Calculated properties

With revTPSS, we obtain for FeCo7 [Im-3m] a formation energy of 0.03 eV/atom. With Boltzmann equation in r²SCAN+rVV10, we obtain for CuAlSeS [I212121] a share of the lattice thermal conductivity that is tunnelling between modes in r2SCAN with dispersion forces at 300 K of 2.07 %, a ratio of the best direction's lattice thermal conductivity to the worst's at 300 K by the Boltzmann equation in r2SCAN of 1.07, a lattice thermal conductivity in its worst direction at 300 K by the Boltzmann equation in r2SCAN of 5.64 W/(m K), a mean width of the phonons, as a share of their frequency, in r2SCAN with dispersion forces at 300 K of 2.5 % and a mean lattice thermal conductivity at 300 K by the Boltzmann equation in r2SCAN of 5.83 W/(m K). With hybrid DFT (HSE06), we obtain for In₂AlBi₃ [I4̄m2, tetragonal] a calculated band gap of 0.00 eV. Calculations on Tb₃P₂Se [P3̄m1, trigonal] with r²SCAN with the coupling to phonons yield a Sommerfeld coefficient γ in r2SCAN, with any correction for spin-orbit coupling of 3.35 mJ/(mol K²).